Relaxed structures from a DFT study of these cases:
- a regular As-As bond with added Cl near the interface of Al2O3 on As-terminated In0.5Ga0.5As(001)
- a regular As-As bond near the interface of Al2O3 on As-terminated In0.5Ga0.5As(001)

They can include metastable forms and reference structures, such as a clean host or a free molecule. Learned potentials proposed many of the starting structures, and made any amorphous part.

A periodic cell (Al58As56ClGa24H4In24O81, net moment 1 μB), relaxed in r2SCAN:
248
Lattice="11.849 0 0 0 11.7451 0 -0.5169 -0.4714 31.2563" pbc="T T T"
As 0.922 0.735 0.24
As 7.962 2.089 0.233
As 4.155 4.723 0.216
As 8.125 7.747 0.267
As 10.668 4.855 0.405
H 5.263 5.749 0.399
As 0.692 6.519 0.498
As 9.614 9.707 0.636
As 3.484 9.368 0.662
In 11.818 2.773 1.561
In 5.812 8.732 1.56
Ga 2.662 11.487 1.609
Ga 8.541 0.017 1.737
In 5.743 2.95 1.676
Ga 2.641 5.732 1.906
Ga 9.022 5.949 1.862
In 11.711 8.626 1.878
As 4.127 1.318 3
As 10.101 1.399 3.101
As 7.408 4.425 3.101
As 4.207 7.204 3.182
As 7.276 10.186 3.205
As 1.439 4.125 3.292
As 1.41 10.146 3.299
As 10.161 7.297 3.505
In 5.675 -0.065 4.628
Ga 8.709 2.842 4.564
Ga 2.875 2.734 4.662
In 5.743 5.726 4.679
Ga 2.826 8.656 4.662
In 11.605 11.634 4.656
In 11.742 5.656 4.766
Ga 8.68 8.761 4.753
As 1.45 1.301 6.105
As 7.344 1.375 6.061
As 4.199 4.21 6.144
As 10.046 4.237 6.141
As 1.479 7.2 6.148
As 7.323 7.229 6.141
As 4.14 10.173 6.125
As 10.066 10.188 6.185
Ga 8.693 -0.08 7.568
In 5.795 2.785 7.63
In 11.706 2.784 7.565
Ga 2.828 5.716 7.565
Ga 8.705 5.755 7.59
In 5.745 8.712 7.591
In 11.695 8.669 7.6
Ga 2.779 11.605 7.616
As 10.092 1.331 9.022
As 1.441 4.283 9.015
As 4.18 7.185 9.017
As 7.349 10.186 9.031
As 4.167 1.328 9.081
As 7.362 4.293 9.085
As 10.074 7.212 9.066
As 1.429 10.137 9.09
In 11.654 -0.128 10.534
Ga 8.767 2.803 10.483
Ga 2.805 2.85 10.495
In 11.672 5.704 10.506
In 5.736 5.756 10.548
Ga 2.83 8.628 10.484
Ga 8.69 8.713 10.503
In 5.783 -0.131 10.551
As 1.404 1.419 11.922
As 1.467 7.149 11.929
As 4.218 10.064 11.945
As 7.41 1.373 11.97
As 10.113 4.205 11.99
As 4.154 4.283 12.036
As 7.337 7.233 11.985
As 10.031 10.172 11.997
Ga 2.824 -0.108 13.208
In -0.163 8.625 13.3
Ga 8.691 5.688 13.356
Ga 8.727 -0.048 13.511
In 5.855 2.853 13.453
Ga 2.759 5.733 13.515
In -0.133 2.807 13.557
In 5.785 8.661 13.559
As 1.352 10.284 14.578
As 4.234 1.242 14.68
As 10.151 7.067 14.716
As 7.358 4.371 14.974
As 4.061 7.24 14.993
As 7.417 10.2 14.984
As 10.124 1.377 15.094
As 1.438 4.248 15.107
Ga 2.704 9.011 16.136
Ga 9.057 8.692 16.165
Ga 2.955 2.587 16.262
In 5.593 -0.206 16.402
In -0.131 11.45 16.399
Ga 8.715 2.938 16.479
In 5.629 5.742 16.524
In 11.548 5.734 16.497
As 7.35 7.541 17.429
As 0.768 7.973 17.405
H 8.424 0.316 17.713
As 2.029 0.67 17.68
As 4.596 3.581 17.738
As 7.317 1.353 17.768
As 10.721 9.491 17.833
As 3.62 10.521 17.858
As 9.952 4.483 18.216
Cl 4.273 7.562 18.68
H 1.19 7.797 18.847
Al 3.027 4.004 19.436
Al 6.294 7.899 19.644
O 9.559 11.443 19.735
Al -0.176 3.732 19.838
O 1.398 4.675 19.764
O -0.005 1.922 19.909
Al 8.619 5.861 19.944
O 6.822 6.107 19.952
Al 1.594 1.051 20.066
O 6.749 9.606 20.052
Al 7.457 1.682 20.217
O 9.283 7.417 20.273
O 4.529 0.366 20.352
Al 10.382 0.999 20.468
O 9.125 2.288 20.518
O 2.752 2.472 20.494
Al 8.289 10.533 20.456
O 6.091 2.744 20.736
O 3.806 5.119 20.663
Al 4.468 1.981 20.783
Al 5.621 10.866 20.756
O 7.158 0.092 20.999
Al 5.415 5.823 21.013
Al 2.1 5.838 21.078
O 1.212 -0.126 21.274
O 5.372 7.566 21.307
O 8.681 4.95 21.542
O 2.59 7.5 21.484
O 11.128 3.859 21.557
Al 9.949 8.185 21.646
O 0.349 6.403 21.652
O 9.107 9.789 21.845
O -0.257 8.933 21.881
Al 9.315 3.334 21.974
Al 4.03 8.375 22.131
O 4.694 10.079 22.091
O 10.535 0.694 22.245
Al 1.069 7.852 22.446
Al 0.704 10.417 22.385
O 4.354 2.676 22.503
Al 6.165 3.314 22.474
O 1.932 4.764 22.543
O 6.221 5.112 22.459
O 7.79 2.547 22.649
Al 0.129 4.982 22.634
Al 2.704 3.255 22.884
Al 7.921 5.886 22.894
O 9.263 7.145 22.987
O 1.996 9.405 23.054
Al 9.734 10.79 23.174
Al 11.406 1.811 23.33
O 1.243 2.394 23.341
O 10.108 2.99 23.638
Al 4.782 10.998 23.644
O 5.886 0.764 23.744
O 4.047 7.723 23.817
O 11.417 10.719 23.817
O 8.491 -0.005 23.988
Al 7.494 1.451 23.998
O 3.534 0.53 24.175
O 1.178 7.357 24.161
O 6.087 3.165 24.321
O 11.426 5.164 24.334
O 7.072 7.014 24.276
O 8.315 4.833 24.358
O 6.136 10.029 24.407
Al 4.64 1.951 24.472
O 9.057 9.412 24.519
Al 8.797 7.688 24.624
Al 2.564 8.585 24.636
O 3.214 3.307 24.671
Al 5.377 7.189 24.828
Al 9.943 4.267 24.884
O 3.768 9.98 24.908
O -0.07 1.378 25.028
Al 7.737 10.437 24.974
Al 6.668 4.662 25.083
Al 1.486 2.358 25.258
O 5.088 5.485 25.305
Al -0.153 -0.321 25.406
Al 0.778 6.097 25.351
Al 3.017 -0.297 25.723
O 7.902 1.649 25.79
Al 3.585 4.63 25.853
O 2.437 5.894 25.966
O 9.565 6.964 25.973
Al 5.336 9.859 26.032
O 1.346 10.723 25.951
O 2.441 1.293 26.331
O 4.938 1.977 26.288
O 0.955 3.659 26.273
O 9.855 3.437 26.436
O 5.343 8.102 26.354
O 2.242 8.436 26.388
O 10.3 0.004 26.492
Al 9.534 1.645 26.591
O 7.136 10.262 26.616
Al 6.568 2.34 26.745
O 6.833 4.103 26.733
O 0.276 6.705 26.947
O 4.43 11.124 26.917
Al 10.56 7.55 27.27
O 11.142 9.242 27.294
Al 1.131 9.548 27.386
O 3.495 3.851 27.482
Al 2.127 6.967 27.52
Al 3.501 2.032 27.571
Al 1.102 3.651 28.007
Al 10.623 10.815 28.013
Al 5.205 7.615 28.079
Al 9.691 3.696 28.287
Al 6.762 4.843 28.335
O 3.834 6.519 28.267
Al 7.7 10.009 28.282
O 9.386 1.917 28.362
O 6.905 2.013 28.411
O 6.591 6.577 28.445
O 8.416 8.453 28.377
O 0.464 11.127 28.392
O 1.854 2.131 28.656
O 11.344 4.099 28.692
O 1.678 5.293 28.721
O 1.755 8.434 28.713
Al 4.754 11.215 28.682
O 8.466 4.897 28.76
O 4.7 9.153 28.814
O 9.054 11.106 28.75
O 4.458 1.334 28.933
O 10.327 6.752 28.861
Al 3.624 4.886 29.001
O 6.551 11.161 29.035
Al 8.436 6.849 29.113
Al 8.006 0.804 29.206
O 5.435 4.091 29.209
O 2.97 11.033 29.2
Al 1.549 0.456 29.372
Al -0.099 5.729 29.357
Al 3.053 9.271 29.611
Al 5.691 2.354 29.698
H 9.527 9.423 30.464

A periodic cell (Al58As56ClGa24H4In24O81, charge -1), relaxed in r2SCAN:
248
Lattice="11.849 0 0 0 11.7451 0 -0.5169 -0.4714 31.2563" pbc="T T T"
As 0.928 0.742 0.217
As 7.95 2.081 0.234
As 4.142 4.707 0.205
As 8.109 7.729 0.254
As 10.636 4.82 0.39
H 5.246 5.731 0.416
As 0.657 6.488 0.479
As 3.466 9.358 0.642
As 9.59 9.691 0.639
In 11.793 2.751 1.563
In 5.787 8.711 1.558
Ga 2.641 11.471 1.602
Ga 8.514 0.001 1.735
In 5.716 2.936 1.672
Ga 2.612 5.708 1.891
Ga 8.997 5.927 1.851
In 11.684 8.595 1.873
As 4.099 1.302 3.005
As 10.073 1.379 3.105
As 7.377 4.409 3.105
As 4.17 7.183 3.178
As 7.243 10.172 3.205
As 1.408 4.111 3.293
As 1.378 10.128 3.291
As 10.126 7.275 3.505
Ga 8.676 2.823 4.57
In 5.639 11.657 4.637
Ga 2.838 2.717 4.669
In 5.702 5.707 4.684
Ga 2.788 8.636 4.665
In 11.572 11.608 4.664
In 11.706 5.635 4.774
Ga 8.639 8.74 4.758
As 1.409 1.284 6.115
As 7.306 1.356 6.07
As 4.1 10.148 6.133
As 4.159 4.192 6.157
As 10.007 4.219 6.151
As 1.438 7.183 6.158
As 7.271 7.218 6.151
As 10.022 10.168 6.194
Ga 8.646 -0.103 7.588
In 5.752 2.761 7.648
In 11.66 2.762 7.587
Ga 2.781 5.696 7.585
Ga 8.655 5.74 7.596
In 11.646 8.647 7.617
In 5.687 8.688 7.626
Ga 2.738 11.58 7.627
As 10.041 1.311 9.044
As 1.393 4.265 9.038
As 4.123 1.299 9.096
As 7.314 4.284 9.093
As 4.111 7.164 9.055
As 10.018 7.19 9.078
As 1.382 10.118 9.1
As 7.295 10.169 9.057
Ga 2.761 2.82 10.516
Ga 8.712 2.796 10.502
In 11.615 5.688 10.53
Ga 2.743 8.601 10.534
Ga 8.634 8.687 10.533
In 5.728 -0.154 10.597
In 11.614 -0.149 10.554
In 5.682 5.731 10.576
As 1.354 1.401 11.949
As 7.343 1.391 11.99
As 10.073 4.179 12.018
As 1.353 7.141 11.995
As 7.271 7.214 12.014
As 4.149 10.031 11.975
As 9.988 10.154 12.005
As 4.096 4.254 12.057
Ga 2.756 -0.141 13.246
Ga 8.642 5.664 13.373
In 11.554 8.6 13.417
Ga 8.679 -0.05 13.493
In 5.774 2.833 13.523
Ga 2.695 5.707 13.534
In -0.161 2.796 13.608
In 5.694 8.622 13.619
As 1.287 10.258 14.636
As 4.175 1.183 14.731
As 9.963 7.065 14.829
As 7.381 10.206 14.916
As 7.338 4.343 15.018
As 4.005 7.127 15.028
As 10.105 1.342 15.113
As 1.416 4.211 15.182
Ga 2.652 8.939 16.158
Ga 8.702 8.591 16.326
Ga 2.892 2.449 16.367
In 5.598 11.447 16.409
Ga 8.703 2.889 16.498
In 11.507 5.755 16.498
In -0.192 11.407 16.496
In 5.687 5.696 16.637
As 0.579 8.04 17.43
As 6.609 7.997 17.448
H 8.446 0.279 17.737
As 2.029 0.512 17.809
As 7.326 1.301 17.787
As 4.621 3.351 17.826
As 10.487 9.468 17.828
As 3.695 10.371 17.883
As 10.031 4.47 18.273
Cl 3.306 6.828 18.439
H 0.904 7.865 18.889
Al 3.184 4.732 19.007
O 9.642 -0.234 19.739
O 1.531 4.662 19.741
O 6.899 5.928 19.848
Al 6.927 7.895 19.84
O 0.042 1.924 19.906
Al -0.028 3.727 19.856
Al 8.654 5.748 19.963
O 6.91 9.694 20.139
Al 1.593 1.004 20.184
Al 7.471 1.773 20.228
O 4.666 0.482 20.269
O 8.797 7.522 20.401
Al 10.429 1.065 20.487
O 9.159 2.348 20.5
Al 8.359 10.684 20.495
Al 4.454 2.138 20.598
O 6.136 2.882 20.677
O 3.923 5.116 20.661
Al 5.692 10.942 20.721
O 2.655 2.266 20.902
Al 5.533 5.8 20.936
O 7.214 0.202 21.041
Al 2.211 5.786 21.129
O 5.502 7.573 21.111
O 1.066 -0.224 21.268
O 2.681 7.48 21.516
O 11.208 3.821 21.57
O 8.8 4.988 21.597
O 0.444 6.344 21.63
Al 9.85 8.253 21.676
O -0.298 8.838 21.9
O 9.146 9.885 21.872
Al 9.366 3.336 21.986
Al 4.18 8.344 22.035
O 4.735 10.095 22.025
O 10.493 0.767 22.281
Al 6.184 3.356 22.44
Al 1.107 7.802 22.441
Al 0.636 10.345 22.41
O 4.464 2.712 22.489
O 2.005 4.669 22.529
O 6.3 5.166 22.452
O 7.809 2.576 22.619
Al 2.686 3.044 22.59
Al 0.222 4.938 22.64
Al 7.969 5.911 22.925
O 9.302 7.181 23.007
O 1.927 9.375 23.086
Al 9.735 10.896 23.198
Al 11.395 1.839 23.377
O 1.23 2.366 23.36
Al 4.798 11.008 23.601
O 10.104 3.021 23.661
O 4.15 7.751 23.748
O 5.9 0.758 23.763
O 11.404 10.766 23.831
O 8.475 0.049 24.009
Al 7.478 1.515 24.001
O 3.535 0.537 24.119
O 1.278 7.247 24.141
O 6.161 3.153 24.318
O -0.383 5.154 24.321
O 7.122 7.074 24.266
Al 4.64 1.981 24.403
O 8.345 4.873 24.39
O 6.142 10.022 24.378
O 9.061 9.46 24.535
O 3.236 3.277 24.642
Al 8.825 7.739 24.639
Al 2.608 8.551 24.586
Al 5.429 7.196 24.809
Al 9.974 4.303 24.893
O 3.773 9.988 24.864
Al 7.724 10.474 24.962
O -0.094 1.448 25.095
Al 6.707 4.644 25.091
Al 1.549 2.423 25.208
O 5.144 5.486 25.268
Al -0.135 -0.268 25.417
Al 0.873 5.987 25.358
Al 3.021 -0.278 25.671
O 7.936 1.681 25.8
Al 3.638 4.602 25.794
O 1.356 10.753 25.941
O 2.547 5.915 25.976
O 9.599 6.98 25.967
Al 5.327 9.866 25.997
O 1.013 3.759 26.222
O 2.448 1.313 26.297
O 4.96 1.974 26.256
O 5.347 8.109 26.338
O 2.262 8.454 26.346
O 9.889 3.469 26.444
O 10.303 0 26.495
Al 9.577 1.667 26.574
O 7.118 10.286 26.603
Al 6.582 2.338 26.738
O 6.843 4.103 26.743
O 0.34 6.672 26.932
O 4.416 11.125 26.89
Al 10.64 7.532 27.231
O 11.173 9.233 27.282
Al 1.159 9.564 27.351
Al 3.53 2.039 27.52
O 3.535 3.858 27.458
Al 2.191 6.993 27.485
Al 1.138 3.675 27.973
Al 10.631 10.804 28.002
Al 5.238 7.632 28.068
Al 9.718 3.711 28.286
Al 6.782 4.843 28.338
O 3.867 6.543 28.286
Al 7.691 10.039 28.267
O 9.412 1.933 28.355
O 6.922 2.035 28.412
O 6.615 6.578 28.422
O 8.383 8.482 28.399
O 0.473 11.131 28.381
O 1.859 2.143 28.615
O -0.471 4.118 28.669
O 1.721 5.292 28.717
O 1.789 8.449 28.677
O 9.062 11.116 28.744
Al 4.761 11.231 28.65
O 8.49 4.914 28.753
O 10.356 6.77 28.83
O 4.723 9.172 28.802
O 4.467 1.349 28.902
Al 3.647 4.894 28.977
O 6.554 11.194 29.02
Al 8.454 6.864 29.082
Al 8.029 0.826 29.193
O 5.45 4.105 29.221
O 2.984 11.048 29.194
Al 1.559 0.472 29.342
Al -0.055 5.751 29.316
Al 3.075 9.285 29.594
Al 5.694 2.359 29.686
H 9.493 9.423 30.466

A periodic cell (Al58As56ClGa24H4In24O81, net moment 1 μB), relaxed in r2SCAN:
248
Lattice="11.849 0 0 0 11.7451 0 -0.5169 -0.4714 31.2563" pbc="T T T"
As 0.923 0.745 0.226
As 7.944 2.072 0.236
As 4.143 4.718 0.219
As 8.115 7.743 0.261
As 10.658 4.863 0.407
H 5.248 5.747 0.397
As 0.681 6.526 0.49
As 9.598 9.706 0.638
As 3.471 9.376 0.653
In 11.808 2.777 1.554
In 5.8 8.733 1.551
Ga 2.654 11.497 1.603
Ga 8.523 0.019 1.735
In 5.728 2.963 1.679
Ga 2.627 5.737 1.9
Ga 9.011 5.96 1.865
In 11.699 8.633 1.877
As 4.11 1.332 3.01
As 10.084 1.409 3.097
As 7.394 4.437 3.109
As 4.187 7.214 3.179
As 7.253 10.196 3.203
As 1.418 4.138 3.292
As 1.397 10.16 3.3
As 10.143 7.314 3.513
In 5.659 -0.054 4.631
Ga 8.696 2.856 4.565
Ga 2.853 2.755 4.666
In 5.722 5.744 4.681
Ga 2.812 8.669 4.665
In 11.589 11.653 4.655
In 11.725 5.67 4.768
Ga 8.655 8.784 4.755
As 1.42 1.331 6.114
As 7.324 1.393 6.068
As 10.024 4.259 6.149
As 7.286 7.263 6.149
As 4.127 10.184 6.135
As 4.171 4.237 6.154
As 1.457 7.218 6.156
As 10.037 10.218 6.189
Ga 8.67 -0.051 7.586
In 5.769 2.807 7.628
In 11.679 2.815 7.587
Ga 2.8 5.74 7.584
Ga 8.674 5.789 7.579
In 5.718 8.734 7.634
In 11.666 8.698 7.591
Ga 2.759 11.626 7.601
As 4.137 1.347 9.075
As 10.057 1.37 9.052
As 1.413 4.314 9.052
As 7.326 4.336 9.074
As 4.126 7.215 9.059
As 10.039 7.247 9.057
As 1.4 10.174 9.075
As 7.332 10.221 9.071
In 11.652 -0.089 10.53
Ga 2.785 2.855 10.505
Ga 8.719 2.866 10.487
In 11.629 5.762 10.511
Ga 2.755 8.671 10.508
Ga 8.69 8.745 10.53
In 5.742 -0.09 10.57
In 5.699 5.77 10.56
As 1.382 1.444 11.962
As 7.343 1.462 11.977
As 4.122 4.279 12.05
As 10.081 4.259 12
As 1.351 7.237 11.982
As 7.302 7.266 11.98
As 4.159 10.101 11.956
As 10.076 10.202 12.017
Ga 2.784 -0.093 13.261
Ga 8.735 0.027 13.407
Ga 8.666 5.747 13.358
Ga 2.679 5.752 13.439
In -0.208 8.699 13.509
In 5.723 8.68 13.543
In -0.156 2.871 13.565
In 5.797 2.881 13.556
As 4.134 1.263 14.788
As 9.942 7.173 14.849
As 1.438 10.321 14.791
As 7.375 10.327 14.803
As 4.008 7.168 14.906
As 10.078 1.43 15.042
As 7.356 4.453 15.021
As 1.366 4.374 15.106
Ga 8.694 8.822 16.225
Ga 2.84 2.712 16.291
Ga 2.838 8.915 16.255
In 5.685 -0.15 16.366
In -0.255 -0.214 16.455
Ga 8.715 2.98 16.481
In 5.533 5.722 16.522
In 11.493 5.88 16.529
As 6.58 7.993 17.494
As 0.606 8.153 17.474
H 8.494 0.358 17.727
As 1.728 1.002 17.721
As 4.668 3.428 17.715
As 7.373 1.38 17.778
As 4.7 9.649 17.83
As 10.479 9.577 17.818
As 10.054 4.49 18.273
Cl 3.169 6.722 18.409
Al 3.17 4.635 19.023
H 0.826 7.949 18.951
O 9.579 -0.254 19.772
O 1.521 4.579 19.763
O 6.9 5.897 19.822
Al -0.053 3.694 19.884
Al 6.924 7.843 19.912
O 0 1.894 19.98
Al 8.658 5.702 19.986
O 4.537 0.392 20.233
Al 1.57 0.999 20.216
Al 7.438 1.749 20.239
O 6.92 9.616 20.19
O 8.789 7.483 20.395
Al 10.384 1.03 20.523
O 9.128 2.326 20.509
Al 8.31 10.66 20.545
Al 5.602 10.842 20.62
O 6.059 2.809 20.691
O 3.91 5.064 20.653
Al 4.419 2.004 20.751
Al 5.524 5.734 20.918
O 7.106 0.161 20.976
O 2.637 2.23 20.959
Al 2.197 5.736 21.129
O 5.492 7.505 21.118
O 1.064 -0.296 21.222
O 2.671 7.431 21.506
O 11.17 3.809 21.587
O 8.768 4.952 21.612
O 0.432 6.307 21.618
Al 9.834 8.22 21.687
O -0.314 8.801 21.897
O 9.13 9.851 21.893
Al 9.341 3.304 22.006
Al 4.165 8.288 22.042
O 4.71 10.036 22.007
O 10.474 0.729 22.304
O 6.28 5.114 22.435
Al 1.096 7.763 22.434
Al 0.627 10.308 22.404
O 4.444 2.643 22.537
Al 6.162 3.312 22.46
O 1.984 4.636 22.544
O 7.779 2.519 22.607
Al 2.66 3.018 22.667
Al 0.2 4.917 22.651
Al 7.938 5.876 22.944
O 9.278 7.145 23.006
O 1.915 9.332 23.077
Al 9.724 10.836 23.235
Al 11.355 1.804 23.412
O 1.191 2.323 23.39
Al 4.789 10.952 23.59
O 10.066 2.988 23.679
O 5.887 0.71 23.775
O 4.131 7.7 23.75
O 11.406 10.732 23.836
O 8.455 0.006 24.01
Al 7.461 1.475 24.015
O 3.521 0.487 24.115
O 1.258 7.207 24.133
O 6.151 3.108 24.328
O 11.444 5.12 24.328
O 7.101 7.041 24.259
Al 4.626 1.922 24.429
O 8.316 4.834 24.399
O 6.128 9.967 24.373
O 9.052 9.425 24.542
O 3.209 3.236 24.642
Al 8.809 7.702 24.645
Al 2.59 8.509 24.588
Al 5.41 7.152 24.815
Al 9.951 4.279 24.912
O 3.759 9.94 24.86
Al 7.703 10.435 24.967
O -0.141 1.412 25.131
Al 6.69 4.593 25.117
Al 1.512 2.38 25.238
O 5.128 5.439 25.27
Al -0.153 -0.314 25.436
Al 0.853 5.958 25.361
Al 3.008 -0.325 25.672
O 7.925 1.643 25.807
Al 3.617 4.563 25.803
O 1.343 10.714 25.948
O 2.527 5.876 25.974
O 9.585 6.931 25.963
Al 5.31 9.82 25.997
O 0.988 3.721 26.238
O 2.436 1.271 26.296
O 4.945 1.936 26.266
O 5.333 8.063 26.342
O 2.242 8.412 26.346
O 10.273 -0.057 26.498
O 9.868 3.437 26.455
Al 9.572 1.627 26.579
O 7.098 10.244 26.604
Al 6.57 2.292 26.754
O 6.827 4.058 26.763
O 0.322 6.636 26.931
O 4.404 11.084 26.885
Al 10.62 7.49 27.236
O 11.157 9.19 27.282
Al 1.143 9.524 27.359
Al 3.507 2.001 27.532
O 3.517 3.819 27.461
Al 2.169 6.952 27.492
Al 1.114 3.641 27.989
Al 10.608 10.755 28.009
Al 5.22 7.591 28.075
Al 9.699 3.673 28.295
O 3.848 6.502 28.284
Al 7.672 9.998 28.271
O 9.4 1.892 28.359
O 6.909 1.989 28.424
Al 6.765 4.804 28.359
O 6.597 6.54 28.44
O 8.373 8.441 28.386
O 0.447 11.091 28.386
O 1.842 2.105 28.614
Al 4.744 11.19 28.65
O 11.357 4.079 28.688
O 1.7 5.255 28.725
O 1.774 8.409 28.682
O 8.473 4.873 28.771
O 10.338 6.731 28.834
O 4.704 9.133 28.801
O 9.043 11.074 28.752
O 4.45 1.308 28.907
Al 3.628 4.857 28.984
O 6.536 11.153 29.025
Al 8.44 6.832 29.093
Al 8.018 0.785 29.203
O 5.429 4.059 29.228
O 2.961 11.01 29.178
Al 1.539 0.434 29.342
Al -0.08 5.711 29.343
Al 3.057 9.251 29.595
Al 5.678 2.315 29.693
H 9.504 9.427 30.465

A periodic cell (Al58As56ClGa24H4In24O81, charge -1), relaxed in r2SCAN:
248
Lattice="11.849 0 0 0 11.7451 0 -0.5169 -0.4714 31.2563" pbc="T T T"
As 0.934 0.749 0.222
As 7.949 2.079 0.224
As 4.146 4.718 0.209
As 8.119 7.74 0.256
As 10.656 4.852 0.401
H 5.251 5.747 0.395
As 0.679 6.516 0.486
As 3.478 9.373 0.644
As 9.602 9.704 0.632
In 11.807 2.77 1.559
In 5.801 8.724 1.555
Ga 2.657 11.49 1.603
Ga 8.525 0.016 1.729
In 5.731 2.958 1.673
Ga 2.629 5.728 1.896
Ga 9.012 5.951 1.86
In 11.7 8.624 1.876
As 4.116 1.323 3.006
As 10.086 1.398 3.098
As 7.395 4.429 3.108
As 4.189 7.202 3.179
As 7.258 10.189 3.2
As 1.423 4.13 3.292
As 1.399 10.15 3.297
As 10.144 7.302 3.51
In 5.662 -0.065 4.635
Ga 8.696 2.844 4.57
Ga 2.856 2.74 4.669
In 5.723 5.732 4.688
Ga 2.812 8.657 4.668
In 11.592 11.639 4.661
In 11.726 5.66 4.774
Ga 8.657 8.769 4.76
As 1.427 1.313 6.117
As 7.327 1.381 6.07
As 10.027 4.244 6.15
As 4.13 10.169 6.134
As 4.176 4.218 6.156
As 1.459 7.206 6.158
As 7.29 7.248 6.153
As 10.042 10.2 6.192
Ga 8.674 -0.068 7.593
In 5.772 2.789 7.644
In 11.682 2.796 7.593
Ga 2.801 5.721 7.59
Ga 8.677 5.771 7.591
In 5.719 8.72 7.642
In 11.669 8.68 7.609
Ga 2.765 11.605 7.616
As 4.145 1.323 9.087
As 10.064 1.349 9.054
As 1.416 4.293 9.051
As 7.332 4.316 9.085
As 4.129 7.194 9.058
As 10.044 7.224 9.068
As 1.406 10.152 9.087
As 7.334 10.205 9.071
In 11.658 -0.105 10.547
Ga 2.785 2.832 10.518
Ga 8.728 2.842 10.504
In 11.633 5.731 10.53
Ga 2.758 8.637 10.529
Ga 8.69 8.729 10.541
In 5.757 -0.111 10.596
In 5.7 5.756 10.572
As 1.384 1.428 11.975
As 7.366 1.437 11.995
As 10.091 4.226 12.019
As 4.124 4.262 12.048
As 1.362 7.191 11.997
As 7.306 7.247 11.988
As 4.168 10.071 11.959
As 10.075 10.183 12.017
Ga 2.792 -0.124 13.271
Ga 8.67 5.722 13.371
Ga 8.764 0.01 13.451
Ga 2.678 5.698 13.486
In -0.204 8.675 13.501
In -0.148 2.845 13.614
In 5.796 2.861 13.555
In 5.724 8.652 13.567
As 4.128 1.269 14.77
As 9.946 7.156 14.846
As 1.4 10.31 14.766
As 7.378 10.308 14.815
As 4.005 7.139 14.926
As 7.354 4.425 15.027
As 10.127 1.379 15.108
As 1.399 4.296 15.176
Ga 8.702 8.806 16.237
Ga 2.819 8.938 16.237
In 5.65 -0.157 16.345
Ga 2.781 2.496 16.443
Ga 8.726 2.95 16.476
In 11.513 5.858 16.507
In -0.107 -0.178 16.599
In 5.536 5.689 16.552
As 6.572 7.986 17.483
As 0.608 8.137 17.459
H 8.479 0.325 17.714
As 2.109 0.558 17.808
As 7.365 1.355 17.765
As 4.649 3.379 17.756
As 10.485 9.562 17.814
As 4.662 9.666 17.812
As 10.045 4.504 18.262
Cl 3.187 6.72 18.41
H 0.841 7.919 18.932
Al 3.164 4.632 19.024
O 9.606 -0.243 19.758
O 1.515 4.606 19.762
O 6.902 5.908 19.824
O -0.008 1.923 19.947
Al -0.057 3.711 19.865
Al 6.926 7.857 19.893
Al 8.66 5.715 19.973
Al 1.559 1.014 20.142
O 4.601 0.427 20.249
Al 7.443 1.752 20.217
O 6.932 9.633 20.175
O 8.789 7.495 20.397
Al 10.399 1.05 20.505
O 9.127 2.336 20.505
Al 8.335 10.668 20.521
Al 5.637 10.868 20.631
Al 4.424 2.055 20.68
O 6.089 2.836 20.686
O 3.911 5.079 20.657
O 2.636 2.251 20.925
Al 5.526 5.749 20.914
O 7.149 0.171 20.989
Al 2.199 5.76 21.117
O 5.497 7.521 21.114
O 1.037 -0.227 21.24
O 2.674 7.455 21.501
O 11.175 3.823 21.579
O 8.776 4.966 21.604
O 0.434 6.331 21.618
Al 9.841 8.236 21.676
O -0.307 8.824 21.886
O 9.138 9.867 21.885
Al 9.345 3.316 21.995
Al 4.172 8.308 22.029
O 4.723 10.054 22.003
O 10.461 0.754 22.298
Al 6.167 3.325 22.448
O 6.286 5.133 22.438
Al 1.1 7.79 22.423
Al 0.631 10.338 22.386
O 4.445 2.67 22.515
O 1.988 4.656 22.536
O 7.79 2.547 22.622
Al 2.66 3.029 22.61
Al 0.206 4.932 22.638
Al 7.948 5.891 22.928
O 9.287 7.16 23.002
O 1.919 9.362 23.066
Al 9.731 10.879 23.205
Al 11.37 1.826 23.388
O 1.205 2.347 23.375
Al 4.793 10.978 23.578
O 10.081 3.009 23.672
O 4.134 7.724 23.742
O 5.89 0.732 23.771
O 11.404 10.749 23.824
O 8.46 0.02 24.009
Al 7.467 1.489 24.007
O 3.525 0.509 24.109
O 1.263 7.24 24.127
O 6.147 3.131 24.324
O -0.396 5.144 24.32
O 7.106 7.055 24.257
Al 4.625 1.951 24.409
O 8.326 4.856 24.392
O 6.131 9.989 24.366
O 9.057 9.435 24.543
O 3.217 3.254 24.644
Al 8.815 7.714 24.638
Al 2.594 8.537 24.575
Al 5.414 7.174 24.805
Al 9.96 4.298 24.898
O 3.764 9.963 24.853
Al 7.711 10.444 24.956
O -0.127 1.431 25.11
Al 6.692 4.621 25.097
Al 1.528 2.402 25.218
O 5.13 5.464 25.266
Al 0.859 5.987 25.346
Al -0.147 -0.292 25.416
Al 3.012 -0.303 25.662
O 7.933 1.665 25.798
Al 3.621 4.582 25.792
O 1.345 10.733 25.939
O 2.529 5.894 25.967
O 9.588 6.947 25.963
Al 5.314 9.842 25.986
O 0.995 3.732 26.232
O 2.438 1.288 26.292
O 4.949 1.952 26.258
O 5.336 8.085 26.334
O 2.251 8.433 26.338
O 9.877 3.458 26.445
O 10.288 -0.032 26.49
Al 9.581 1.649 26.563
O 7.102 10.262 26.596
Al 6.574 2.317 26.735
O 6.832 4.083 26.748
O 0.329 6.659 26.922
O 4.406 11.101 26.881
Al 10.627 7.509 27.229
O 11.163 9.209 27.279
Al 1.149 9.543 27.348
Al 3.517 2.019 27.519
O 3.523 3.838 27.456
Al 2.176 6.973 27.48
Al 1.122 3.656 27.979
Al 10.619 10.779 27.998
Al 5.226 7.611 28.064
O 9.407 1.911 28.347
Al 9.707 3.692 28.281
Al 6.772 4.824 28.343
O 3.854 6.522 28.277
Al 7.68 10.017 28.26
O 6.915 2.012 28.408
O 6.604 6.559 28.429
O 8.379 8.46 28.386
O 0.458 11.109 28.381
O 1.85 2.122 28.613
Al 4.752 11.21 28.642
O 11.365 4.095 28.68
O 1.706 5.273 28.718
O 1.782 8.43 28.673
O 9.051 11.093 28.741
O 8.48 4.893 28.759
O 10.347 6.748 28.829
O 4.713 9.151 28.797
O 4.457 1.327 28.899
Al 3.634 4.875 28.974
O 6.544 11.173 29.015
Al 8.446 6.848 29.084
Al 8.025 0.806 29.186
O 5.439 4.081 29.218
O 2.972 11.028 29.181
Al 1.549 0.452 29.337
Al -0.071 5.726 29.334
Al 3.066 9.268 29.589
Al 5.687 2.336 29.68
H 9.51 9.426 30.459
